Calculations on an O atom (bonded to 2 In and 1 Zn; 2.85 Å from the defect) at an O vacancy (charge +2; the missing O was bonded to 3 In and 1 Zn; nearest metals Zn at 2.1 Å, In at 2.4 Å, In at 2.5 Å, In at 3.0 Å and Zn at 3.7 Å) in amorphous In-Zn oxide (In:Zn = 2:1) with HSE06 on r2SCAN geometries (remark: such values missed their lab check; a learned potential made the glass; includes a lasting rearrangement of the glass) yield a ¹⁷O QCC (C_Q) of 6.16 MHz.
Calculations on O interstitial near the amorphous HfO2/amorphous InGaZn4O7 interface (distance 0.1 Å into a-InGaZn4O7 from interface 2, bonding: 2 O (q = +2), 1 Ga + 1 Hf + 1 Zn (q = -2)) with DFT-HSE06 (remark: one site in one model; the glass itself may hold the carrier; this method missed its lab check) yield a thermodynamic transition level ε(+1/0) relative to the valence band maximum of amorphous HfO2 of 1.74 eV and a separation between the amorphous HfO2 conduction-band edge and the +1/0 trap level, E_C − E_t of 3.81 eV.
Calculations on Si replacing Al at the θ-CuAl2(001)/WC-type TaN(0001) coincidence interface (Al-terminated CuAl2, Ta-terminated TaN) (one solute atom per 1.08 nm², with TaN strained 0.1% and -3.7% to fit a 3:15 surface-cell match at 15° rotation) with DFT-PBEsol (remark: the same calculation in r2SCAN missed its lab check; an idealized interface, with no sites tried inside the TaN; may depend strongly on the coverage; the conductor would break within itself first; the fracture surfaces are metastable) yield a solute-induced change in the work of separation per solute atom in the Rice-Wang model, solute on the CuAl2 side after fracture (negative = embrittling) of 0.11 eV.
Calculations on Mo_Zr in m-zirconium(IV) oxide (lowest-energy structure taken separately for each charge) with DFT-HSE06 (remark: the supercell may bias an open shell's anisotropy; not checked against measurements) yield a formation energy relative to the unstrained crystal at -1.5% hydrostatic volume strain, defect charge 0 of -66 meV, a formation energy relative to the unstrained crystal at +1.5% hydrostatic volume strain, defect charge 0 of 72 meV, a ΔE_form (-2% biaxial strain, (001) plane, q = 0) of -117 meV, a ΔE_form (+2% biaxial strain, (001) plane, q = 0) of 85 meV, a ΔE_f (q = 0) at -1% strain under uniaxial stress along [100] of -10 meV and a ΔE_f (q = 0) at +1% strain under uniaxial stress along [100] of 12 meV.
With DFT-r2SCAN, we obtain for an O vacancy with added S near the SiO2/Si(001) interface (model 2) (0.8 Å deep in Si, measured from interface 1) (remark: one site in one model; not checked against measurements) a binding energy of S relative to a free S atom (positive if bound), charge state 0 before and after binding of 4.18 eV, a binding energy E_b with respect to a free S atom (E_F at the Si VBM, E_b > 0 if bound) of 4.18 eV, an E_bind (isolated S atom reference, E_F = E_V + E_g/2 of Si, > 0 if bound) of 4.18 eV and an E_bind (isolated S atom reference, E_F = E_CBM(Si), > 0 if bound) of 4.18 eV.
With DFT-r2SCAN, we obtain for the (S_O + V_O) complex in A-type lanthanum sesquioxide (in the lowest-energy configuration along its migration path) (remark: not checked against measurements) a minimum eigenvalue of the elastic dipole tensor P(q = +2), electron chemical potential at the VBM (positive for a defect that expands the host) of 11.7 eV, an elastic dipole P_mid (intermediate eigenvalue, positive for outward expansion of the crystal), charge +2, E_F = VBM of 14.0 eV and a highest elastic dipole principal value for the defect with charge +2, Fermi level at the top of the valence band (expansion positive) of 18.3 eV.
Calculations on Sb migration by the vacancy mechanism in W2C [P-31m] (on W's site, paired with a vacancy of W, rich limits set by the pure elements or spontaneous vacancies, ignoring other compounds) with RPBE on r2SCAN geometries (remark: the same calculation in r2SCAN missed its lab check; diffusion in real samples may be far faster) yield an activation energy for diffusion including vacancy formation in the tungsten-rich limit of 3.27 eV and an activation energy for diffusion including vacancy formation in the carbon-rich limit of 3.22 eV.
Calculations on an In atom (bonded to 6 O at 2.10 to 2.43 Å) in a-InGaO (In:Ga = 2:1) (defect-free quenched configuration #5) with LAK on r2SCAN geometries (remark: such values missed their lab check, which had only other elements; a learned potential made the glass) yield a ¹¹⁵In quadrupolar coupling constant C_Q of 237 MHz.
Calculations on an In atom (bonded to 2 O at 2.06 to 2.32 Å and 2 P at 2.52 to 2.55 Å; 2.6 Å from the defect's centre; 0.8 Å into the InP from the interface) at interstitial H (charge +1; at the interface) in a stack of HfO2/In-terminated InP(001) with PBEsol ΔSCF on HSE06 geometries (remark: atoms' shifts narrowly missed their lab check; one small model of the interface) yield an In 3d XPS chemical shift relative to the average binding energy inside defect-free InP of 0.29 eV, an initial-state component of the In 3d binding-energy shift, referenced to the average peak position inside the pristine InP of 0.01 eV and a screening part of ΔBE(In 3d) vs. avg. BE inside defect-free InP of 0.28 eV.
With DFT-r2SCAN, we obtain for a Ga atom (bonded to 4 O; 2.30 Å from the defect) at interstitial H (charge -1; as a hydroxyl; nearest metals Ga at 2.3 Å, Zn at 2.6 Å, Ga at 2.6 Å, In at 2.8 Å and In at 2.8 Å) in amorphous InGaZnO_x (In/Ga/Zn molar ratio 2/1/3) (remark: such values missed their lab check; a learned potential made the glass; metals trap two of the electrons, and in HSE06 such forms are almost never as stable as charge +1; includes a lasting rearrangement of the glass) a gallium-71 quadrupolar coupling C_Q of -6.6 MHz and a quadrupole asymmetry parameter η of 0.54.
With DFT-r2SCAN, we obtain for diffusion of interstitial Co in TiSi2 (titanium disilicide) [Cmcm, No. 63] (cell edges ordered a < c < b) a q_Bader(Co) at the transition state of -1.34 e, a m_Co at the TS of 0 μB, a saddle-point relaxation volume of 20.4 Å³, a shortest Co–Ti separation in the transition-state geometry of 2.02 Å and a shortest Co–Si separation in the transition-state geometry of 2.06 Å.
With r2SCAN+rVV10, we obtain for the band of the Hf-Cl stretch of Cl bonded to Hf (mixed with the bend of OH bonded to C and Hf; one mode per cell) at the reacting site after the step O-HfCl3* + glycol → O-HfCl2(OCH2CH2OH)* + HCl (earlier: HfCl4 binds at O-H and loses Cl as HCl) on OH-terminated α-cristobalite SiO2(101) with 4.9 single Si-OH groups per nm² (1.6 nm² per periodic cell) (remark: the product may have lower forms; less sure, as it couples to atoms that were held) a band composition (share of the assigned motion) of 41 %.
Calculations on nitrogen on the oxygen site near the Al2O3/Al0.25Ga0.75N(0001) interface (interface 1: amorphous Al2O3 on the (0001) Ga-terminated face of Al0.25Ga0.75N, site 1.0 Å into the Al2O3, bonded to 2 Al + 1 Ga) with DFT-HSE06 (remark: one site in one model; a nearby site is lower; a lower state of another sort isn't counted; includes a wider rearrangement of the stack; not converged with the cell's size; this method missed its lab check) yield a U_eff = E(q+1) + E(q−1) − 2E(q) at q = +3 of 0.21 eV and a U_eff = E(q+1) + E(q−1) − 2E(q) at q = +2 of 0.84 eV.
Calculations on a Si atom (bonded to O and 3 C) of intact adsorbed SiMe3(OMe) on clean anatase TiO2(101) surface (adsorbed at a surface density of 0.86 × 10¹⁴ per cm²) with HSE06 ΔSCF on r2SCAN+rVV10 geometries (remark: its lab check passed, but had no case like this) yield a binding energy E_b of the silicon 2p3/2 level with respect to the vacuum level of the surface without adsorbates (calibrated to one measured line) of 106.80 eV.
Calculations on the vapor-phase ligand metathesis of Ta(CH3O)5 with Al(CH3)3 giving Ta(CH3O)4(CH3) and Al(CH3O)(CH3)2 with collision-limit rate theory on PW6B95-D3(BJ)//ωB97X-D3(BJ) (remark: not checked against measurements; no saddle was found, and the real rate may be far lower; the pair may be trapped as a complex) yield an upper bound on log10(k_∞/cm³ molecule⁻¹ s⁻¹) at 100 °C of -9.6, an upper bound on log10(k_∞/cm³ molecule⁻¹ s⁻¹) at 200 °C of -9.6, an upper bound on log10(k_∞/cm³ molecule⁻¹ s⁻¹) at 300 °C of -9.5 and an upper bound on log10(k_∞/cm³ molecule⁻¹ s⁻¹) at 400 °C of -9.5.
Calculations on the TiN/Al0.67Sc0.33N/TiN stack in short circuit ((0001)-oriented wurtzite film, Ti-terminated (111) electrodes) (8 cation planes thick, ordered alloy with zigzag chains of the rarer cation, rock-salt TiN strained to fit the film, abrupt single-domain model, with Hf in place of all the outermost cations at its top interface, polarized away from the top interface) with r2SCAN+rVV10 (remark: not checked against measurements; the electrode is strained by up to 5.6%) yield a through-thickness electric field in the film (positive along P, negative against it) of 5.9 MV/cm.
Calculations on the ligand transfer F* + SiCl(CH3)3 → Cl* + SiF(CH3)3, which hands Cl to a top Al atom (originally bonded to 2 O and 2 F) on am-Al2O3 with 7.2 F per nm² of surface (1.11 nm² slab cell) with RPBE//r2SCAN+rVV10 (remark: not checked against measurements; one patch of a glass that a learned potential made; the surface is metastable, as it has a lower form) yield a binding energy of the reactant on the surface before reaction (negative if bound) of -0.18 eV, a ΔE_r from isolated reactants to desorbed products of -0.05 eV, an energy of reaction from the isolated reactants to the adsorbed products, without desorption of 0.26 eV and a reaction energy of the product desorption step of -0.31 eV.
With HISS, we obtain for an O vacancy near the interface of HfO2/SiO2 on Si(110) (0.4 Å into the amorphous SiO2 from interface 3, the second interface of SiO2 with HfO2, total charge 0, reaction: Si-Si + H2 → Si-H + H-Si) (remark: one path at one site in one model; not checked against measurements) an E_TS − E(site⁰) − E(H2, gas) of 2.82 eV and an energy of the reaction-path end point relative to the neutral site and H2 at infinite separation of 0.02 eV.
Calculations on vacancy-mediated Bi diffusion in Al3Ru2 [I4/mmm, No. 139] (substitutional on the Al site, paired with an Al vacancy, chemical potentials limited by the elemental phases or spontaneous vacancy formation, competing compounds neglected) with PBEsol on r2SCAN geometries (remark: the same calculation in r2SCAN missed its lab check; an upper bound; diffusion in real samples may be far faster) yield an activation energy for diffusion including vacancy formation in the ruthenium-rich limit of 2.98 eV and an activation energy for diffusion including vacancy formation in the aluminum-rich limit of 4.10 eV.
Calculations on the reaction Co(iPr-amd)2* → Co(CH3CH(CH3)NC(CH3)NC(CH3)CH3)(iPr-amd)* + H* on Co/Si-terminated CoSi(100) precovered with 5.1 Cl per nm² (1.56 nm² cell, iPr-amd: N,N'-diisopropylacetamidinate) with RPBE//rev-vdW-DF2 (remark: any barrier to entering the layer is left out; may be bound too weakly, as this method favours another spin) yield an apparent activation energy relative to the gas-phase reactant of 2.32 eV.
With r2SCAN+rVV10, we obtain for one H2O molecule in amorphous LaAlO3 (at one cell's lowest site, centred 2.26 Å from the nearest atom of the undisturbed glass, closest contact H to O 1.44 Å, at rest) (remark: a learned potential made the glass; for the intact gas, which may also react with the glass; a lower site may be missing) a maximum guest harmonic frequency in the frozen-host approximation of 3110 cm⁻¹, a 2nd highest harmonic vibrational wavenumber of the guest in the rigid glass of 2340 cm⁻¹, a 3rd highest harmonic vibrational wavenumber of the guest in the rigid glass of 1660 cm⁻¹, a 4th highest harmonic eigenfrequency of the guest with the glass immobilised of 1160 cm⁻¹, a 5th highest harmonic eigenfrequency of the guest with the glass immobilised of 1000 cm⁻¹ and a 6th highest harmonic eigenfrequency of the guest with the glass immobilised of 900 cm⁻¹.
Calculations on Ag_C in diamond (carbon) (charge -2, spin 1/2, about Cs symmetry, nucleus: C with 4 C at 1.54 to 1.57 Å, 4.64 Å from the atom with the most spin) with r2SCAN on HSE06 geometries yield a spin-up minus spin-down electron count in the atom's Voronoi cell of 0.010 electrons.
Calculations on the (In_Sn + Sb_Sn) complex in rutile tin(IV) oxide [P4_2/mnm, No. 136] (charge +1, spin 1/2, about Cs symmetry, nucleus: Sn with 6 O at 1.99 to 2.15 Å, 2.15 Å from the atom with the most spin) with DFT-HSE06 (remark: the isotropic part lacks core polarization) yield a tin-119 hyperfine tensor eigenvalue with the smallest absolute value of 108 MHz, an A(¹¹⁹Sn) principal value (middle in magnitude) of 112 MHz and a largest-magnitude ¹¹⁹Sn A-tensor principal component of 124 MHz.
With DFT-r2SCAN, we obtain for Ni at the Σ13 (31-40)[0001] symmetric tilt grain boundary in hcp Ru (one solute atom per 0.83 nm²) (remark: not checked against measurements; the host has moments that may be an artifact) an E(solute at its as-cleaved free-surface site) − E(solute on a substitutional site in bulk Ru) of -0.70 eV.